Computed values

According to GGA-PBEsol, a neutral native rubidium interstitial (Rb_i) in CuF3Rb [P4/mbm] (30-atom cell) (remark: doubtful: it relaxed to a cell whose proportions differ from the given one's by over 8%) has a mean density of states in a window of roughly ±0.4 eV centred on E_F of 0.315 states/eV per atom.
According to EAM (force field), the (1 0 0) CuNiZr4 surface [I422] (13.1 Å film) has a surface energy γ of 2.1 J/m^2.